Calculated properties

Task: estimate the DFT-HSE06 result for NiP2O6 [C2/c].
Answer: electronic dielectric constant 2.79, optical refractive index 1.67, double refraction 0.018, normal-incidence reflectivity from ε∞ 0.063 and electronic polarizability αe 8.91 Å³ per formula unit